DFT results

YbZn2P2 (space group P-3m1, trigonal) | HSE06 | calculated minimum vertical gap between the valence and conduction bands 1.45 eV | calculated band gap in the presence of spin-orbit coupling 0.51 eV | calculated E_g^dir (with SOC) 0.98 eV
LiHgCdF6 (space group P312, trigonal) | HSE06 | calculated minimum vertical gap between the valence and conduction bands 0.82 eV